the gas-phase reaction PH2Cl → PH + HCl by ωB97M-V (remark: not checked against measurements; the products need a change of spin) => activation enthalpy at 298 K (one step) 285.7 kJ/mol, Gibbs energy of activation at 298 K and 1 bar (one step) 281 kJ/mol, Gibbs energy of activation at 500 K and 1 bar (one step) 277 kJ/mol, Gibbs energy of activation at 700 K and 1 bar (one step) 274 kJ/mol, activation entropy at 298 K and 1 bar (one step) 17 J/(mol K)
amorphous SiO2 with 4.1 OH per nm², reaction O-H* + O-ZnMe* → (O)2Zn* + CH4 (later ligand exchange; following O-H* + ZnMe2 → O-ZnMe* + CH4; the grafted Zn is bonded to one O of the surface), 1.45 nm² cell by transition-state theory on RPBE//r2SCAN+rVV10 (remark: r2SCAN+rVV10 missed its lab check on barriers; may be largely strain; one patch of a glass that a learned potential made) => log10 of the rate constant of crossing the barrier in s⁻¹ (100 °C) -5.2, log10 of the rate constant of crossing the barrier in s⁻¹ (200 °C) -1.6, log10 of the rate constant of crossing the barrier in s⁻¹ (300 °C) 0.7, log10 of the rate constant of crossing the barrier in s⁻¹ (400 °C) 2.4
H segregated at the Σ5 (210)[001] symmetric tilt grain boundary in fcc Ir, one solute atom per 0.83 nm² by r2SCAN meta-GGA (remark: only its sign was checked against measurements; the fracture surfaces are metastable) => Rice-Wang change in the work of separation per solute atom (negative if embrittling) (solute at its most stable site on either fracture surface) -0.95 eV, change in the work of separation per area (solute at its most stable site on either fracture surface) -0.18 J/m²
gas-phase reaction GaCl2(NiPr2) → GaCl2(NHiPr) + propene by r2SCAN-D4//PBE0-D3(BJ) (remark: not checked against measurements) => activation enthalpy at 298 K (one step) 267.5 kJ/mol
the gas-phase dissociative ionization e⁻ + Si(NMe2)2(OH) → Si(NMe2)(OH)⁺ + NMe2 + 2 e⁻ by PBE0-D3(BJ)//ωB97X-D3(BJ) (remark: not checked against measurements) => thermochemical threshold energy at 0 K 10.02 eV
amorphous phase of InGaZnO4 (3 K/ps quench), Ga atom (bonded to 5 O; 3.49 Å from the defect) at an O vacancy holding one H (charge -1; as H on metal; the missing O was bonded to 3 In; nearest metals In at 1.9 Å, In at 1.9 Å, In at 2.0 Å, Zn at 2.9 Å and Ga at 3.5 Å) by r2SCAN meta-GGA (remark: such values missed their lab check; a learned potential made the glass; metals trap two of the electrons, and in HSE06 such forms are almost never as stable as charge +1; includes a lasting rearrangement of the glass) => quadrupole coupling C_Q of ⁷¹Ga -21.1 MHz, field-gradient asymmetry η 0.69
Si dangling bond (backed by three N) with added Cl near the interface of SiO2 on Si3N4, 6.8 Å into the amorphous Si3N4 from interface 1 by HSE06 hybrid DFT (remark: one site in one model; shallow levels aren't counted; a lower structure may be missing; the passivant doesn't stay bonded at the defect; the defect moves or rebonds away from this site) => stable charge with the Fermi level at the VBM of amorphous Si3N4 2 e, stable charge with the Fermi level at the CBM of amorphous Si3N4 0.00 e
C interstitial at the 61.9° Σ17 (1 -5 5)/(-7 -1 1) asymmetric GB of CaF2-type CoSi2, site ranked 3 of 107 from the most stable by a learned potential, 0.99 solute atoms per nm² by GGA-PBEsol (remark: not checked against measurements; may depend on the cell's size) => segregation energy from its most stable site in bulk CoSi2 (negative if bound) -0.82 eV
CH3C(O)2CHC(CH2)O on Mo(110) by r2SCAN+rVV10//rev-vdW-DF2 (remark: the same calculation in rev-vdW-DF2 missed its lab check) => formation energy (against CH4(g), H2O(g) and H2(g)) 2.21 eV
monoclinic HfO2 (P21/c), S on O's site, on the O site with 3 Hf neighbours at a mean 2.08 Å, net spin 0 μB at charge +4 and 1 μB at charge +3, in a metastable form at charge +3 by DD-r2SCAN (remark: it has rearranged away from the named sites; the same atoms are lower as another defect; a lower electronic state was found; one charge is never the lowest (negative U); the host also self-traps holes; such values missed their lab check) => vertical photoionization energy (hole release from charge +4) 4.41 eV
decomposition of surface-bound CH3CH2C to surface-bound CH3CHC and hydrogen adatom on Ru(10-11) by r2SCAN+rVV10//rev-vdW-DF2 (remark: the same calculation in rev-vdW-DF2 missed its lab check) => activation barrier from the adsorbed reactant 0.52 eV
TiN(111), with a full layer of O in the places of the next N, and H on one O in three, H2 adsorbed, 0.93 nm² cell, gas at 10 Pa by transition-state theory on r2SCAN+rVV10 (remark: not checked against measurements) => log10 of the equilibrium fractional coverage by the intact molecule, ignoring reactions (250 °C) -7.6
Cr on Mo's site in free-standing monolayer MoSi2N4 by rev-vdW-DF2 (remark: not checked against measurements) => formation energy when neutral (from bcc Cr and bcc Mo) 0.78 eV
OH⁻-mediated Ga–P bond scission in the GaP model cluster GaCl2(H2O)-PH2 in water, 3 further explicit waters, etchant at 1 mol/L, hydrolysis by ωB97M-V/SMD//B3LYP-D4 (remark: this method missed its lab check; includes the metal's uptake of water; the metal may hold too few waters) => electronic energy of the reactant complex relative to the separated reactants -136.3 kJ/mol, electronic energy of the transition state relative to the separated reactants (Ga-O forms, Ga-P breaks and H transfer) -22.0 kJ/mol, electronic energy of the product complex relative to the separated reactants -130.0 kJ/mol
perovskite SrHfO3 with 1 Mg for Sr in 8 formula units, stress-free, space group Pm by DFT-LDA (remark: not checked against measurements) => calculated band gap 4.21 eV
gas-phase reaction CH2CHCHCH2 → CH2CHCCH + H2 by CCSD(T)//PBE0-D3(BJ) (remark: not checked against measurements) => reaction enthalpy at 298 K 179.4 kJ/mol
TiZn16 (Cmcm) by r2SCAN+rVV10//rev-vdW-DF2 (remark: not checked against measurements) => harmonic free energy of formation at 200 °C -0.062 eV/atom, harmonic free energy of formation at 300 °C -0.060 eV/atom, harmonic free energy of formation at 400 °C -0.059 eV/atom
wurtzite ZnO (P63mc), B on Zn's site, charge +1 by GGA-PBEsol => on-site force constant of B (softest direction) 20.6 eV/Å², on-site force constant of B (intermediate direction) 20.6 eV/Å², on-site force constant of B (stiffest direction) 20.8 eV/Å²
BaSi2 (P6/mmm), r2SCAN structure by r2SCAN meta-GGA (remark: the lattice has imaginary phonons at 295 K in one or more functionals) => ballistic conductance per area (across the (0001) plane) 0.324 ×10¹⁵ S/m², ballistic conductance per area (across the (10-10) plane) 0.719 ×10¹⁵ S/m², ballistic conductance per area (across the (11-20) plane) 0.722 ×10¹⁵ S/m², ballistic conductance per area (across the (10-11) plane) 0.622 ×10¹⁵ S/m²
gaseous Ge(allyl), name: (allyl)germanium by ωB97M-V//ωB97X-D3(BJ) (remark: not checked against measurements) => adiabatic ionization energy 6.54 eV
Ru at the Σ5 (310)[001] symmetric tilt grain boundary in fcc Rh, substituting for Rh, 1.09 solute atoms per nm² by LAK + Landauer transport (remark: the same calculation in r2SCAN missed its lab check on pure metals' clean boundaries; may not be converged) => specific resistance added to the clean boundary's 0.012 fΩ m², specific resistance 0.515 fΩ m², mean electron reflection probability 55.0 %, Landauer conductance per area 1.070 ×10¹⁵ S/m²
CH3CH2CH2* dissociation to CH3CH2CH* + H* over ε-TaN(10-11) with N termination by rev-vdW-DF2 => C-H distance in the transition state (breaking bond) 1.53 Å, magnitude of the transition state's imaginary frequency (rigid slab) 1004 cm-1, net Bader charge on the adsorbate in the transition state -0.79 e, zero-point correction to the forward barrier -0.17 eV
aqueous-phase oxidation of SiHF2-H at the Si-H bond by the HO2⁻ anion, 3 further explicit waters, etchant at 1 mol/L, multistep oxidation by ωB97M-V/SMD//B3LYP-D4 (remark: this method missed its lab check; probably too high, as this functional overestimates saddles with a long O-O bond) => gas-phase electronic part of the Gibbs energy barrier at 25 °C 79.8 kJ/mol, continuum solvation part of the Gibbs energy barrier at 25 °C 12.8 kJ/mol, zero-point part of the Gibbs energy barrier at 25 °C -12.1 kJ/mol, thermal enthalpy part of the Gibbs energy barrier at 25 °C 0.6 kJ/mol, entropic (-TΔS) part of the Gibbs energy barrier at 25 °C 1.1 kJ/mol
two-atom system of uncharged Ca and Tl in free space, lowest electronic state found, relative to the separate atoms by scalar-relativistic PBE0 (remark: not checked against measurements) => interaction energy (0.7 Å apart) 735.5 eV, interaction energy (0.8 Å apart) 443.9 eV, interaction energy (0.9 Å apart) 279.4 eV
NbRh (Pmma) by PBEsol + Boltzmann transport (remark: the same calculation in r2SCAN missed its lab check; the lattice has imaginary phonons at 295 K in one or more functionals; the mean free path is too short for Boltzmann transport to be reliable) => phonon-limited resistivity at 373 K (along a) 62.4 μΩ cm, phonon-limited resistivity at 373 K (along b) 39.6 μΩ cm, phonon-limited resistivity at 373 K (along c) 32.0 μΩ cm, phonon-limited resistivity at 373 K (averaged over directions) 41.4 μΩ cm
fluorine-terminated alpha-Al2O3(0001) with 15.3 bridging fluorine atoms per square nanometer, surface Al atom (bonded to 2 F and 3 O, and to O of the adsorbate; 0.8 Å below the adsorbate-free surface's top heavy atom; one of 2 alike) beside reacted atomic O (turned into FO (with F from the slab, on Al)), coverage 0.73 per nm² by HSE06 ΔSCF on r2SCAN+rVV10 geometries (remark: its lab check passed, but had no case like this; its calibration, in a metal, may not carry over; other products may be lower) => core-level Al 2p3/2 binding energy (from the vacuum level of the adsorbate-free surface, calibrated to one measured line) 81.55 eV
Si-I, (Pd_Si + H_i) complex, charge 0, spin 1/2, about C1 symmetry, nucleus: Si with 4 Si at 2.35 to 2.36 Å, 3.83 Å from the atom with the most spin by HSE06 hybrid DFT (remark: the isotropic part lacks core polarization) => isotropic ²⁹Si hyperfine coupling a -19.6 MHz, axial ²⁹Si hyperfine coupling b (A∥ = a + 2b) -3.82 MHz
pristine Cu(111), reaction C11H19O2* + H2 → Hthd + H* at a full inhibitor layer of 2,2,6,6-tetramethyl-3,5-heptanedione (enol) (bound by Hthd → C11H19O2* + ½ H2; 1.3 per nm²), 1.48 nm² cell, gas at 10 Pa by transition-state theory on optB88-vdW//r2SCAN+rVV10 (remark: r2SCAN+rVV10 missed its lab check on layers' densities and losses) => Arrhenius activation energy of the reaction from the adsorbed state (250 °C) 0.33 eV, log10 of the rate constant of the reaction from the adsorbed state in s⁻¹ (250 °C) 8.1, log10 of the reverse rate constant in s⁻¹ (250 °C) 2.8, Arrhenius activation energy of desorption of the gaseous product (250 °C) 1.23 eV, log10 of the rate constant of desorption of the gaseous product in s⁻¹ (250 °C) 5.2, log10 of the reaction probability per collision (250 °C) -6.1
non-crystalline In–Ga–Zn oxide with [In]:[Ga]:[Zn] = 1:1:2, Ga atom (bonded to 4 O; 3.85 Å from the defect) at an O vacancy (charge 0; the missing O was bonded to 1 In, 1 Ga and 2 Zn; nearest metals Zn at 1.6 Å, In at 1.9 Å, Zn at 2.3 Å, Ga at 2.5 Å and Zn at 3.2 Å) by r2SCAN meta-GGA (remark: not checked against measurements; a learned potential made the glass; it may ionize in a larger cell; includes a lasting rearrangement of the glass; with the core hole its sign may differ) => initial-state Ga 1s binding-energy shift (relative to its element's mean in the defect-free film) -0.06 eV, initial-state Ga 1s binding-energy shift (relative to the same atom without the defect) -0.37 eV
coherent epitaxial Fe film on Re(0001) by RPBE (remark: the same calculation in r2SCAN+rVV10 missed its lab check on wetting) => energy per atom to add monolayer 1 from the unstrained bulk metal (negative if it wets) 0.18 eV, energy per atom to add monolayer 2 from the unstrained bulk metal -0.01 eV, energy per atom to add monolayer 3 from the unstrained bulk metal 0.22 eV, change in surface energy from the first monolayer, against the bulk metal 0.43 J/m², binding energy per atom of the first monolayer against free atoms (positive if bound) 4.09 eV, energy per atom to bury the first monolayer under the substrate's top layer 0.27 eV
ligand-exchange equilibrium [NbO(OH)3(H2O)2] + H2O2 ⇌ [NbO(O2)(OH)(H2O)3] + H2O in water, ligand, in any protonation state: peroxide by ωB97M-V/C-PCM//B3LYP-D4 with no outer waters (remark: not checked against measurements, and ωB97M-V/SMD's mean absolute error on binding constants is 8.1 log units) => log10 of the equilibrium constant at 25 °C 1.6
reaction Co(tmeda)Cl* → CoCl* + tmeda* on Al/Co-terminated CoAl(110), tmeda: tetramethylethylenediamine by optB88-vdW//rev-vdW-DF2 (remark: this method puts whole depositions too far uphill; the program warned about an electronic state) => reaction energy (each species adsorbed separately) 0.15 eV